Simulation summary

At the LDA level, Pb2SnS2Se (P3m1, no. 156) shows a minimum optical phonon frequency ω_min at the Γ point (imaginary modes negative) of 42.39 cm^-1.
At the r2SCAN level, stannite Ag2CdSnSe4 shows a minimum optical phonon frequency ω_min at the Γ point (imaginary modes negative) of 26.96 cm^-1.
According to PBEsol, Ba2Zn2AsSbF2 (P4mm, no. 99) (-0.5% uniaxial strain along [100]) (remark: doubtful: the smearing may have much effect on the result) has a minimum optical phonon frequency ω_min at the Γ point (imaginary modes negative) of 46.46 cm^-1.
At the PBEsol level, Sr6HfO8 (Fm-3m) shows a minimum optical phonon frequency ω_min at the Γ point (imaginary modes negative) of 69.06 cm^-1, a mean high-frequency relative permittivity of 3.663, a directionally averaged lattice thermal conductivity κL at 300 K of 4.615 W m-1 K-1, an average lattice thermal conductivity of the isotopically pure crystal at 300 K of 4.625 W m-1 K-1, a n_avg (long-wavelength limit, mean over directions) of 1.914 and a signed birefringence (nε − nω) of 0.000.
At the PBEsol level, chalcopyrite CdSnAs2 (I-42d) (+1% uniaxial strain along [110]) shows a minimum optical phonon frequency ω_min at the Γ point (imaginary modes negative) of 40.46 cm^-1.
According to PET-MAD-S 1.6+D3(BJ) (machine-learned potential), SbSe2S3F (P1, no. 1) has a minimum optical phonon frequency ω_min at the Γ point (imaginary modes negative) of 32.84 cm^-1.
At the SOGGA level, Na2ScO6Br (R-3) (on the lattice of Na2ScO6I) shows a minimum optical phonon frequency ω_min at the Γ point (imaginary modes negative) of 79.65 cm^-1.
According to MACE-MPA-0 (machine-learned potential), HfZrSn2Se8 (I-4m2, no. 119) has a minimum optical phonon frequency ω_min at the Γ point (imaginary modes negative) of -40.11 cm^-1.
At the rVV10 level, InSbTe3 (R3m, no. 160) (+1.5% shear strain between [1-100] and [0001]) shows a minimum optical phonon frequency ω_min at the Γ point (imaginary modes negative) of 37.01 cm^-1.
According to PBEsol, Ti2Cd (I4/mmm) has a minimum optical phonon frequency ω_min at the Γ point (imaginary modes negative) of 109.6 cm^-1.
At the PBEsol level, Cu2CdTiS4 (I-42m) (-1.5% uniaxial strain along [100], other dimensions held) shows a minimum optical phonon frequency ω_min at the Γ point (imaginary modes negative) of 54.94 cm^-1.
According to PBEsol, GaAs (P42/mnm) (+1.2% biaxial strain in the (001) plane) has a minimum optical phonon frequency ω_min at the Γ point (imaginary modes negative) of 24.91 cm^-1.
At the r²SCAN+D3(BJ) level, cadmium metastannate (CdSnO3) (P21/m, no. 11) (-0.75% uniaxial strain along [010]) shows a minimum optical phonon frequency ω_min at the Γ point (imaginary modes negative) of 55.21 cm^-1, a mean high-frequency relative permittivity of 3.972 and a n_avg (long-wavelength limit, mean over directions) of 1.993.
At the WC level, PdIn (P63/mmc) shows a minimum optical phonon frequency ω_min at the Γ point (imaginary modes negative) of 125.8 cm^-1.
At the LDA level, CaPtWO6 (P312, no. 149) (on the lattice of SrPtWO6) shows a minimum optical phonon frequency ω_min at the Γ point (imaginary modes negative) of 108.6 cm^-1.
According to PET-OMat-S (machine-learned potential), Ru5IrNi3 (P31m, no. 157) has a minimum optical phonon frequency ω_min at the Γ point (imaginary modes negative) of 107.5 cm^-1.